Simulation summary

LAK on r2SCAN geometries run on a-InGaZnO4 at a low density of 5.53 g/cm³, O atom (neighbours In at 2.16 Å (which has 6 O), Zn at 2.21 Å (5 O), In at 2.24 Å (4 O), In at 2.25 Å (6 O); 3.24 Å from the defect) at an O vacancy holding one H (charge 0; as H on metal; the missing O was bonded to 1 In, 1 Ga and 1 Zn; nearest metals Ga at 1.7 Å, Zn at 2.2 Å, In at 2.6 Å, Zn at 3.1 Å and Zn at 3.5 Å) (remark: a learned potential made the glass; this form is never the stable one in HSE06) finished: N_s↑ − N_s↓ in the atom's PAW sphere = 0.006 electrons, spin-up minus spin-down p occupancy of the atom's PAW sphere = 0.063 electrons